RbAu$_2$AsS$_4$(010) in I222, 11.8 Å thick
functional: GAM
conduction band minimum below the vacuum level: 3.86 eV

Rb$_2$NiSb$_2$, (100) film, ca. 7 Å thick, in the ordered crystal's own setting
functional: DFT (LDA)
conduction band minimum below the vacuum level: 2.20 eV

Ba$_2$Cu$_2$O$_3$, (100) film, ca. 13 Å thick, in the ordered crystal's own setting, outermost Ba sites occupied by Ca
functional: HISS
conduction band minimum below the vacuum level: 1.95 eV

orthorhombic gadolinium chromite(001), 10.5 Å thick
functional: DFT-PBEsol
remark: not the ground state
conduction band minimum below the vacuum level: 3.41 eV

CsTlTe(11-20) in P3m1, 12.4 Å thick
functional: DFT (LDA)
conduction band minimum below the vacuum level: 2.87 eV

Hf2CN4 in P-3m1, (10-11) surface, 14.2 Å film
functional: WC
conduction band minimum below the vacuum level: 3.06 eV

PbSbO$_2$I(010) in P2$_1$/m, 10.6 Å thick
functional: DFT-r2SCAN
conduction band minimum below the vacuum level: 2.95 eV

Be$_4$CdTe$_5$(100) in I-4m2, 8.1 Å thick
functional: N12
conduction band minimum below the vacuum level: 3.09 eV

YHSe$_2$, sheet
functional: HSEsol
conduction band minimum below the vacuum level: 3.99 eV

Pb$_2$CdS$_3$(001) in Cmcm, 11.7 Å thick
functional: DFT-PBEsol
conduction band minimum below the vacuum level: 3.53 eV

lanthanum diselenide (LaSe$_2$) in Immm, (100) slab, 8.6 Å thick
functional: TASK
conduction band minimum below the vacuum level: 3.39 eV

NaCl-type gallium nitride(110), 13.4 Å thick
functional: HSE12
conduction band minimum below the vacuum level: 4.06 eV
experimental value: GaN (wurtzite, P63mc): electron affinity = 4.1 eV (298 K)

perovskite LuGaO$_3$(001), 10.3 Å thick
functional: DFT-HSE06
conduction band minimum below the vacuum level: 2.95 eV

InAlAsSb(100) in Pmn2$_1$, 19.5 Å thick
functional: DFT (LDA)
conduction band minimum below the vacuum level: 4.32 eV

Cs2TlSb in Imm2, (100) surface, 9.2 Å film
functional: DFT-HSE06
conduction band minimum below the vacuum level: 0.94 eV

KCuTe(11-20) in P6$_3$/mmc, 8.8 Å thick
functional: DFT-r2SCAN
conduction band minimum below the vacuum level: 2.16 eV